Simulation summary

| Compound | Symmetry | Case | Theory | Remark | Distance between F and its nearest neighbor Ge in the +3 charge state [Å] | Distance between F and its nearest neighbor Ge in the +2 charge state [Å] |
|---|---|---|---|---|---|---|
| α-quartz GeO2 | P3121 | interstitial F | HSE06 hybrid DFT | the guest may have taken a host atom's site; this charge state isn't settled | 1.87 | 1.85 |